Simulation summary

tetragonal Cs2KAg2Br7 [I4/mmm]; r2SCAN+rVV10; reflectance (450 nm) 2 %; reflectance (550 nm) 4 %; reflectance (633 nm) 23 %; reflectance (650 nm) 28 %
BaNiRhP2 [I-4m2]; r2SCAN meta-GGA; reflectance (450 nm) 35 %; reflectance (550 nm) 31 %; reflectance (633 nm) 36 %; reflectance (650 nm) 39 %
trigonal LaYAg2Sn2 [P3m1]; r2SCAN meta-GGA; reflectance (450 nm) 49 %; reflectance (550 nm) 53 %; reflectance (633 nm) 56 %; reflectance (650 nm) 57 %
orthorhombic La2Rh4Sb3 [Cmce]; r2SCAN meta-GGA; reflectance (450 nm) 44 %; reflectance (550 nm) 47 %; reflectance (633 nm) 50 %; reflectance (650 nm) 50 %
orthorhombic Ba3Pd4P4 [Pmmm]; r2SCAN meta-GGA; reflectance (450 nm) 35 %; reflectance (550 nm) 33 %; reflectance (633 nm) 32 %; reflectance (650 nm) 33 %
cubic Mn3Al [Fm-3m]; r2SCAN meta-GGA; reflectance (450 nm) 42 %; reflectance (550 nm) 34 %; reflectance (633 nm) 37 %; reflectance (650 nm) 39 %
tetragonal HgSe [P4_2/mnm]; r2SCAN+rVV10; reflectance (450 nm) 30 %; reflectance (550 nm) 30 %; reflectance (633 nm) 28 %; reflectance (650 nm) 28 %
tetragonal Zn2GaAl9 [P4/mmm]; r2SCAN meta-GGA; reflectance (450 nm) 90 %; reflectance (550 nm) 88 %; reflectance (633 nm) 85 %; reflectance (650 nm) 83 %
tetragonal Ca2Pt4CuSi3 [P-4m2]; r2SCAN meta-GGA; reflectance (450 nm) 46 %; reflectance (550 nm) 55 %; reflectance (633 nm) 59 %; reflectance (650 nm) 60 %
orthorhombic Mg8Au3Bi2 [Cmmm]; r2SCAN meta-GGA; reflectance (450 nm) 54 %; reflectance (550 nm) 50 %; reflectance (633 nm) 55 %; reflectance (650 nm) 55 %
Ca2Ir2In3Ge [Cm]; r2SCAN meta-GGA; reflectance (450 nm) 46 %; reflectance (550 nm) 48 %; reflectance (633 nm) 54 %; reflectance (650 nm) 55 %
rhombohedral Hg2TeS [R3m]; r2SCAN+rVV10; reflectance (450 nm) 30 %; reflectance (550 nm) 35 %; reflectance (633 nm) 36 %; reflectance (650 nm) 35 %
Hf3NiRu2GaAl2 [Amm2]; r2SCAN meta-GGA; reflectance (450 nm) 53 %; reflectance (550 nm) 50 %; reflectance (633 nm) 55 %; reflectance (650 nm) 55 %
tetragonal Ta4WRu3 [I4/mmm]; r2SCAN meta-GGA; reflectance (450 nm) 60 %; reflectance (550 nm) 57 %; reflectance (633 nm) 55 %; reflectance (650 nm) 54 %
orthorhombic YGaAl4 [Immm]; r2SCAN meta-GGA; reflectance (450 nm) 74 %; reflectance (550 nm) 69 %; reflectance (633 nm) 71 %; reflectance (650 nm) 71 %
Sr2Ir4Ge3Sb [P-4m2]; r2SCAN meta-GGA; reflectance (450 nm) 45 %; reflectance (550 nm) 52 %; reflectance (633 nm) 59 %; reflectance (650 nm) 60 %